Simulation summary

At the GGA-PBEsol level, a 2D sheet of AlCl3 shows an electron affinity of 2.48 eV.
At the PET-OMat-S (machine-learned potential) level, the (001) surface of MnFe2Co2 (C2/m) (4.5 Å film) shows an E_surf of 2.75 J m-2.
According to vdW-DF-cx, WHfO4 (I-4m2) has a density of states N(E) averaged over approximately EF ± 0.2 eV of 0.493 states/eV per atom.
At the r2SCAN meta-GGA level, the (110) surface of NbFeSb (F-43m) (6.3 Å film) (remark: doubtful: it includes the strain energy of another functional's geometry) shows an E_surf of 2.13 J m-2.